* HfO2/SiO2 (IL)/Si(001), O atom (bonded to 2 Si at 1.62 Å with an angle of 147°; 3.3 Å from the defect's centre; 2.5 Å into the amorphous SiO2 from the Si/SiO2 interface at the channel's upper face) at a Si dangling bond (backed by two Si and one O) with added OH (charge 0; 0.2 Å into the amorphous SiO2 from the Si/SiO2 interface at the channel's upper face) in a stack: PBEsol ΔSCF on HSE06 geometries (remark: atoms' shifts narrowly missed their lab check; one small model of the interface) XPS binding-energy shift of O 1s from the same atom's defect-free value 0.15 eV, O 1s core-level shift in the initial-state approximation, with respect to the same atom in the absence of the defect 0.20 eV, final-state (screening) contribution to the O 1s binding energy shift relative to the same atom in the defect-free structure -0.05 eV
* monoclinic Ga2O3, carbon replacing oxygen, charge 0, on the O site with 3 Ga at 1.84 to 1.94 Å, atom: O with 1 C at 1.62 Å and 3 Ga at 1.97 to 2.19 Å, 1.6 Å from the defect: PBEsol ΔSCF on r²SCAN geometries (remark: such values missed their lab check) oxygen 1s core-electron binding energy minus its value at the same site in the defect-free lattice 1.64 eV, O 1s core-level shift with respect to the site-averaged pristine bulk value 1.75 eV
* anatase TiO2 (I41/amd), vacancy of O, charge +2, atom: O with 3 Ti at 1.83 to 2.05 Å, 2.4 Å from the defect: HSE06 ΔSCF on r²SCAN geometries (remark: such values missed their lab check) ΔEB(O 1s) relative to the perfect crystal 0.78 eV
* a-SiO2 with OH coverage of 4.1 nm⁻², O atom (in a molecule with no bond to the surface; bonded to H and C; donating an H bond to O) of intact adsorbed acetylacetone (enol), coverage 0.69 per nm²: PBEsol ΔSCF on r²SCAN+rVV10 geometries (remark: not checked against measurements; one small patch, and a learned potential made the glass; the surface is metastable, as it has a lower form) core-level O 1s binding-energy shift (relative to O bonded to H and C in gaseous Hacac) 0.04 eV
* HfZrO4 (Pc), Si on Hf's site next to interstitial H, polar orthorhombic phase, Hf and Zr in alternate (001) planes, charge -1, atom: O with 1 Si at 1.66 Å and 2 Zr at 2.10 to 2.28 Å, 1.7 Å from the defect: HSE06 ΔSCF on r²SCAN geometries (remark: such values missed their lab check) oxygen 1s core-electron binding energy minus its value at the same site in the defect-free lattice 1.00 eV, O 1s core-level shift with respect to the site-averaged pristine bulk value 0.76 eV
* amorphous 1:1:2 indium-gallium-zinc oxide, O atom (of a hydroxyl; neighbours Zn at 2.03 Å (which has 5 O), Zn at 2.07 Å (4 O), In at 2.48 Å (6 O); H at 0.970 Å; 0.97 Å from the defect) at interstitial H (charge -1; as a hydroxyl; nearest metals Zn at 2.4 Å, Zn at 2.5 Å, Zn at 2.6 Å, In at 2.8 Å and Zn at 3.1 Å): LAK ΔSCF on r²SCAN geometries (remark: a learned potential made the glass; it may ionize in a larger cell; metals trap two of the electrons, and in HSE06 such forms are almost never as stable as charge +1; without the cell's charged background, about 0.2 eV higher per unit of positive charge) O 1s XPS binding energy shift vs. the mean over O atoms in the defect-free film 1.25 eV
* amorphous In-Ga-Zn oxide (In:Ga:Zn = 1:1:4), O atom (neighbours Ga at 1.86 Å (which has 4 O), Zn at 1.93 Å (4 O), In at 2.28 Å (5 O), In at 2.63 Å (4 O); 2.73 Å from the defect) at an O vacancy (charge 0; the missing O was bonded to 2 In and 2 Zn; nearest metals In at 1.8 Å, In at 2.2 Å, Zn at 2.4 Å, Zn at 3.0 Å and Zn at 3.4 Å): LAK ΔSCF on r²SCAN geometries (remark: not checked against measurements; a learned potential made the glass; it may ionize in a larger cell) O 1s XPS binding energy shift vs. the mean over O atoms in the defect-free film 0.31 eV
* MgO, gallium replacing magnesium, charge +1, atom: O with 1 Ga at 2.03 Å and 5 Mg at 2.12 to 2.20 Å, 2.0 Å from the defect: HSE06 ΔSCF on r²SCAN geometries (remark: such values missed their lab check) ΔEB(O 1s) relative to the perfect crystal 0.76 eV
* a-In-Ga-O (cation ratio In:Ga = 1:1), O atom (neighbours Ga at 1.82 Å (which has 4 O), In at 2.03 Å (6 O), In at 2.16 Å (6 O)), defect-free, quenched sample 4: r²SCAN ΔSCF (remark: not checked against measurements; a learned potential made the glass) O 1s XPS binding energy shift vs. the mean over O atoms in the defect-free film -0.07 eV
* bare NiAl(110), O atom (bonded to 2 Al and Ni of the surface; one of 2 alike) of reacted O2 (split into 2 × O (on Al and Ni)), coverage 1.08 per nm²: r²SCAN ΔSCF on r²SCAN+rVV10 geometries (remark: not checked against measurements; other products may be lower) XPS chemical shift of O 1s vs. O bonded to 2 H in H2O(g) (adsorbate-free surface work function added) -5.36 eV, initial-state component of the O 1s XPS chemical shift with respect to O coordinated by 2 H in gaseous H2O, after addition of the adsorbate-free substrate's work function 0.25 eV, core-hole screening part of ΔEB(O 1s) relative to O coordinated by 2 H in H2O(g), with the adsorbate-free work function Φ added -5.61 eV
* amorphous 2:2:1 indium-gallium-zinc oxide, O atom (neighbours In at 2.15 Å (which has 6 O), In at 2.21 Å (5 O), In at 2.34 Å (5 O), In at 2.40 Å (5 O); 2.6 Å from the defect) at interstitial H (charge -1; as H on metal; nearest metals In at 1.9 Å, In at 2.0 Å, In at 2.2 Å, Zn at 2.9 Å and Ga at 3.2 Å): LAK ΔSCF on r²SCAN geometries (remark: not checked against measurements; a learned potential made the glass; usually not the lowest form at this charge; without the cell's charged background, about 0.2 eV higher per unit of positive charge) O 1s XPS binding energy shift vs. the mean over O atoms in the defect-free film -0.43 eV
* a-In-Zn-O (cation ratio In:Zn = 2:1), O atom (neighbours Zn at 2.02 Å (which has 4 O), In at 2.06 Å (5 O), In at 2.16 Å (4 O), In at 2.24 Å (6 O)), defect-free, quenched sample 1: HSE06 ΔSCF on r²SCAN geometries (remark: not checked against measurements; a learned potential made the glass) O 1s XPS binding energy shift vs. the mean over O atoms in the defect-free film 0.02 eV
* Ir(111) surface with a 1/4 ML (2×2) oxygen overlayer in fcc hollow sites, O atom (bonded to C) of intact adsorbed CO, coverage 0.98 per nm²: PBEsol ΔSCF on r²SCAN+rVV10 geometries (remark: not checked against measurements) O 1s core-electron binding energy shift (ΔCEBE) relative to O bound to C in an isolated CO molecule once the adsorbate-free substrate's work function is added -4.86 eV
* a-ZrO2/a-Al2O3 stack, O atom (bonded to 3 Al at 1.77 to 1.84 Å; 2.6 Å from the defect's centre; 3.8 Å into the amorphous Al2O3 from the interface) at an O vacancy (charge +2; 5.2 Å into the amorphous Al2O3 from the interface) in a stack: HSE06 ΔSCF (remark: atoms' shifts narrowly missed their lab check; one small model of the interface; includes a wider rearrangement of the stack) XPS binding-energy shift of O 1s from the same atom's defect-free value 0.57 eV
* rutile GeO2 (P42/mnm), vacancy of O, charge 0, atom: O with 3 Ge at 1.81 to 1.89 Å, 3.9 Å from the defect: PBEsol ΔSCF on r²SCAN geometries (remark: such values missed their lab check) ΔEB(O 1s) relative to the perfect crystal 0.41 eV
* amorphous SiO2 on rutile SnO2(101), O atom (bonded to 3 Sn at 2.06 to 2.07 Å; 5.8 Å into the rutile SnO2 from the interface) in a stack: r²SCAN ΔSCF on HSE06 geometries (remark: atoms' shifts narrowly missed their lab check; one small model of the interface) core-level O 1s binding-energy shift (relative to the mean line inside the rutile SnO2) 0.03 eV